Simulation summary

Compound & Case & Theory & Remark & Isotropic ¹⁷O hyperfine coupling [MHz] & Principal ¹⁷O hyperfine value (smallest in size) [MHz] & Principal ¹⁷O hyperfine value (middle in size) [MHz] & Principal ¹⁷O hyperfine value (largest in size) [MHz] \\
\hline
amorphous InGaZnO4 of low density (4.75 g/cm³) & O atom (neighbours Zn at 1.83 Å (which has 3 O), In at 2.16 Å (5 O), In at 2.21 Å (5 O); 3.89 Å from the defect) at an O vacancy (charge +1; the missing O was bonded to 3 In and 1 Ga; nearest metals In at 2.3 Å, Ga at 2.3 Å, In at 2.4 Å, In at 2.5 Å and In at 3.6 Å) & HSE06 on r2SCAN geometries & not checked against measurements; a learned potential made the glass; this form is never the stable one in HSE06 & -29.8 & -15.9 & -16.2 & -57.1 \\